formula  symmetry  case  experimental value  method  remark  result
tetragonal ordered Sc0.625Al0.375N  P4mm  neutral Al-site vacancy (VAl) (site 2 of 2), simulation box of 32 atoms  -  r2SCAN+D3(BJ)  doubtful: the moment doesn't fit the electron count, so bands are partly filled on this k-mesh  computed maximum bandgap in the neighbourhood of the Fermi energy 0.318 eV; computed energy gap between occupied and unoccupied states 0.000 eV
3R-silver indium oxide  -  -  band gap 2.0 eV  WC  -  computed maximum bandgap in the neighbourhood of the Fermi energy 0.245 eV; computed energy gap between occupied and unoccupied states 0.245 eV
Mg2Cd2STe3  C2  Bi substituting for Te (site 2 of 2), 1 in 12  -  HSE06  -  computed maximum bandgap in the neighbourhood of the Fermi energy 0.780 eV; computed energy gap between occupied and unoccupied states 0.780 eV; total spin moment per cell 1 Bohr magnetons; largest atomic spin magnetic moment 0.343 Bohr magnetons
double perovskite strontium aluminum tantalate  Fm-3m  substitutional Y on the Sr site (YSr), 12.5% Y-doped  -  r²SCAN  -  computed maximum bandgap in the neighbourhood of the Fermi energy 4.348 eV; computed energy gap between occupied and unoccupied states 0.000 eV
monoclinic Sc2In3AlN6  Cm  neutral antisite Al on the Sc sublattice (AlSc) (site 1 of 2), simulation box of 24 atoms  -  N12-SX  -  computed maximum bandgap in the neighbourhood of the Fermi energy 2.424 eV; computed energy gap between occupied and unoccupied states 2.424 eV
2H-molybdenum diselenide  P6_3/mmc  substitutional Hf on the Mo site (HfMo), sublattice concentration 1/8  MoSe2 (P63/mmc): band gap 1.1 eV (n-type)  LDA  -  computed maximum bandgap in the neighbourhood of the Fermi energy 0.487 eV; computed energy gap between occupied and unoccupied states 0.000 eV
orthorhombic ordered Hf0.25Ti0.75O2  Immm  -  -  PBEsol  -  computed maximum bandgap in the neighbourhood of the Fermi energy 2.016 eV; computed energy gap between occupied and unoccupied states 2.016 eV
monoclinic ordered Hg0.375Zn0.625S0.5Se0.5  Pm  neutral Se-site vacancy (VSe) (site 2 of 4), simulation box of 32 atoms  -  PBEsol  -  computed maximum bandgap in the neighbourhood of the Fermi energy 1.005 eV; computed energy gap between occupied and unoccupied states 1.005 eV
tetragonal Sc2SiO5 (scandium oxyorthosilicate)  I4_1/amd  neutral O-site vacancy (VO) (4-fold site), simulation box of 32 atoms  -  HSE06  -  computed maximum bandgap in the neighbourhood of the Fermi energy 3.996 eV; computed energy gap between occupied and unoccupied states 0.000 eV
NaScIn2Cl6  R3  Br substituting for Cl (next to 1 Na and 1 Sc), 1 in 18  -  HSE06  -  computed maximum bandgap in the neighbourhood of the Fermi energy 4.122 eV; computed energy gap between occupied and unoccupied states 4.122 eV
Sn2O3 (tin sesquioxide)  -  substitutional Bi on the Sn site (BiSn) (6-fold site) in a sheet, sublattice concentration 1/12  -  rev-vdW-DF2  -  computed maximum bandgap in the neighbourhood of the Fermi energy 2.114 eV; computed energy gap between occupied and unoccupied states 0.062 eV
tetragonal CdIn2Se4 (cadmium indium selenide)  I-42m  -  CdIn2Se4 (α, P-42m): band gap 1.55 eV (indirect, photoconductivity)  HISS  -  computed maximum bandgap in the neighbourhood of the Fermi energy 2.058 eV; computed energy gap between occupied and unoccupied states 2.058 eV
arsenopyrite-type IrN₂  -  Er on the Ir site, sublattice concentration 1/12  -  DD-PBE0  -  computed maximum bandgap in the neighbourhood of the Fermi energy 0.245 eV; computed energy gap between occupied and unoccupied states 0.245 eV; total spin moment per cell 3 Bohr magnetons; largest atomic spin magnetic moment 2.817 Bohr magnetons
In3AlAs2Sb2  P1  neutral Al vacancy, 32-atom cell  -  HSE06  -  computed maximum bandgap in the neighbourhood of the Fermi energy 0.525 eV; computed energy gap between occupied and unoccupied states 0.000 eV
monoclinic Ti3Si5C8  Pm  substitutional Al on the Si site (AlSi) (site 4 of 5), sublattice concentration 1/10  -  HSE06  -  computed maximum bandgap in the neighbourhood of the Fermi energy 1.277 eV; computed energy gap between occupied and unoccupied states 0.084 eV; total spin moment per cell 1 Bohr magnetons; largest atomic spin magnetic moment 0.190 Bohr magnetons
fergusonite lutetium tantalate  C2/c  substitutional P on the O site (PO) (4-fold site), 3.12% P-doped  -  PBEsol  -  computed maximum bandgap in the neighbourhood of the Fermi energy 1.675 eV; computed energy gap between occupied and unoccupied states 0.556 eV
triclinic HgGaAlS3Se  P1  substitutional Tl on the Hg site (TlHg), sublattice concentration 1/5  -  LDA  -  computed maximum bandgap in the neighbourhood of the Fermi energy 0.901 eV; computed energy gap between occupied and unoccupied states 0.000 eV
In2B25P27  I-4m2  middle pair  -  r²SCAN  -  computed maximum bandgap in the neighbourhood of the Fermi energy 1.081 eV; computed energy gap between occupied and unoccupied states 1.081 eV
monoclinic H2MnAsO5  C2/c  neutral antisite As on the Mn sublattice (AsMn), simulation box of 36 atoms  -  HSE06  not the ground state  computed maximum bandgap in the neighbourhood of the Fermi energy 2.377 eV; computed energy gap between occupied and unoccupied states 2.377 eV; total spin moment per cell 12 Bohr magnetons; largest atomic spin magnetic moment 3.473 Bohr magnetons
ScAlN2  P2/m  neutral Sc vacancy (site 1 of 2), 24-atom cell  -  HSEsol  -  computed maximum bandgap in the neighbourhood of the Fermi energy 0.974 eV; computed energy gap between occupied and unoccupied states 0.000 eV; total spin moment per cell 2.999 Bohr magnetons; largest atomic spin magnetic moment 0.480 Bohr magnetons
Hg5Zn3Te8  P1  -  -  GW (G₀W₀@r2SCAN)  -  computed maximum bandgap in the neighbourhood of the Fermi energy 0.461 eV; computed energy gap between occupied and unoccupied states 0.461 eV
rhombohedral NaBa3NbO6  R-3c  neutral Nb-site vacancy (VNb), simulation box of 44 atoms  -  HSE06  -  computed maximum bandgap in the neighbourhood of the Fermi energy 2.304 eV; computed energy gap between occupied and unoccupied states 1.274 eV; total spin moment per cell 5 Bohr magnetons; largest atomic spin magnetic moment 0.655 Bohr magnetons
orthorhombic CdSn7O8  Amm2  substitutional Bi on the Sn site (BiSn) (site 5 of 5), 7.14% Bi-doped  -  rVV10  -  computed maximum bandgap in the neighbourhood of the Fermi energy 0.245 eV; computed energy gap between occupied and unoccupied states 0.000 eV
Zn7S5Se2  Imm2  -  -  DSH  -  computed maximum bandgap in the neighbourhood of the Fermi energy 3.420 eV; computed energy gap between occupied and unoccupied states 3.420 eV